First-principles data

| crystal | symmetry | case | theory | ratio of coherences' conductivity κC to total lattice thermal conductivity at 300 K (Boltzmann equation, machine-learned force field) [%] | 4ph share of the total scattering rate of heat-carrying phonons at 300 K (phonon BTE with an ML potential) [%] | phonon mean free path at 50% cumulative lattice thermal conductivity at 300 K (BTE, machine-learning potential) [nm] | a-axis lattice thermal conductivity at 300 K (BTE, machine-learned potential) [W m⁻¹ K⁻¹] | MLIP-BTE κl ∥ b at 300 K [W m⁻¹ K⁻¹] | κL,c(300 K) from MLIP + phonon BTE [W m⁻¹ K⁻¹] |
|---|---|---|---|---|---|---|---|---|---|
| kesterite Ag2ZnSiS4 | - | temperature: 300 | Boltzmann equation in PET-MAD, on a structure that the potential relaxed and DFT didn't | 24.39 | 32.2 | 3.9 | 0.62 | 0.62 | 0.52 |
| Cd2AsI | I-42d | temperature: 300 | Boltzmann equation in PET-MAD, on a structure that the potential relaxed and DFT didn't | 23.00 | 33.0 | 15.0 | 0.53 | 0.53 | 0.56 |